Simulation summary

| formula | symmetry | system | functional | remark | conduction-band effective mass [m_e] |
|---|---|---|---|---|---|
| C2N2S2Se | Pnma | - | r²SCAN+D3(BJ)-ATM | - | 0.79 |
| wurtzite BeO | P63mc | - | PBEsol | - | 0.59 |
| hexagonal CdCaPH | P6$_3$mc | - | PBEsol | - | 0.44 |
| corundum-type Ta$_2$Mg$_4$O$_9$ | - | (0001) plane strained biaxially by -1.5% | r²SCAN | - | 1.59 |
| triclinic C$_6$H$_{12}$Cl$_2$HgN$_4$Se$_3$ | P$\bar{1}$ | - | r²SCAN+rVV10 | - | 1.36 |
| Lu2ScNbO7 | Cm | on the lattice of Lu2AlNbO7 | r²SCAN | doubtful: two programs disagree under PBEsol | 2.87 |
| alpha-Bi$_2$O$_3$ | P2$_1$/c | +2% strain applied along the [100] axis | r²SCAN | - | 0.86 |
| wurtz-stannite Cu$_2$MgSiSe$_4$ | - | +0.5% strain applied along the [010] axis | r²SCAN | - | 0.17 |